DFT results

hybrid DFT (HSE06) predicts that F<sub>O</sub> in Ca<sub>2</sub>VO<sub>4</sub>Cl (Pbcm, orthorhombic) (Wyck. 8e, frac. coords [0.21, 0.57, 0.03]) has a trap level E<sub>t</sub> − E<sub>v</sub> (+/0) of 2.83 eV and a trap depth E<sub>c</sub> − E<sub>t</sub> (+/0) of 2.10 eV.

hybrid DFT (HSE06) gives Br<sub>Te</sub> in sphalerite-type cadmium telluride (remark: shallow levels aren't counted) an only thermodynamically stable charge state of 1 e.